First-principles data

Hf6RuIn2 (space group P-62m), neutral Ru-on-Hf antisite (13-fold site), 27-atom cell, from the pure elements by HSE06 (remark: doubtful: it includes the strain energy of another functional's geometry) -> E_form 0.2 eV
CaAuZn3(100) slab (space group I4mm), 4.1 Å film by EV93 (remark: doubtful) -> density of electronic states g(E) within roughly 0.2 eV on either side of the Fermi level 0.511 states/eV per atom
MgLa12In3 (space group P4/mmm), neutral La vacancy defect (site 1 of 5), 32-atom cell by PBEsol -> density of electronic states g(E) within roughly 0.4 eV on either side of the Fermi level 1.247 states/eV per atom
TiAuAl (space group F-43m) by PBEsol -> longitudinal sound velocity v_l (polycrystalline) 5.038 km s⁻¹, S-wave velocity of the polycrystalline material 2.667 km s⁻¹, θ_D^el 336.4 K
BaAu2SiS3Se (space group P1) by r2SCAN+SOC (remark: doubtful: it includes the strain energy of another functional's geometry) -> ΔH_f -1.0 eV per atom
CrClBr2 (space group C2/m) by LDA -> CBM effective mass 1.59 mₑ
Ag2Al (space group Cm) by PBEsol -> cell volume per atom 16 Å3/atom
ZrNb5N6 (space group P-6m2), C substituting for N (site 1 of 3), 1 in 24 by r²SCAN -> unit cell dimension a 3.004 Å, unit-cell parameter c 16.70 Å, ⟨d_NN⟩ (dopant site, 6-fold coordination) 2.218 Å, per-atom volume change ΔV/V_0 0.237 %
ScSiSe3, Ge substituting for Si in a sheet, 1 in 8 by PBEsol -> substitution energy E_sub 0.5 eV
Hf6ZrC3N4 (space group C2/m), neutral Hf vacancy defect (next to 6 C), 42-atom cell by r2SCAN+SOC -> density of electronic states g(E) within roughly 0.4 eV on either side of the Fermi level 0.219 states/eV per atom
YSc2Pd4In (space group R-3m), neutral Sc-on-Y antisite defect, 32-atom cell, from the pure elements by r²SCAN -> E_form -0.3 eV
ScAsS(100) slab (space group P4/nmm), 10.9 Å film by SCAN+rVV10 -> valence band maximum below the vacuum level 5.1 eV
LiBa4Ta3O12 (space group Im-3m), neutral Ta vacancy, 40-atom cell by HSE06 -> calculated HOMO-LUMO gap 0.184 eV, net spin magnetisation per cell 5 Bohr magnetons, maximum local spin moment 0.827 Bohr magnetons
ScZrPd6 (space group P4/mmm), substitutional Ti impurity at the Zr site, 1 in 4 by r²SCAN -> unit cell dimension a 3.974 Å, unit-cell parameter c 7.968 Å, ⟨d_NN⟩ (dopant site, 12-fold coordination) 2.775 Å, per-atom volume change ΔV/V_0 -0.926 %
Ba4N2HI (space group R-3m), S substituting for I, 1 in 4 by r²SCAN -> calculated max. energy gap near E_F 1.256 eV, calculated HOMO-LUMO gap 0.000 eV
MgCd2Zn2S5 (space group Cm) by r²SCAN -> calculated VBM–CBM gap 2.3 eV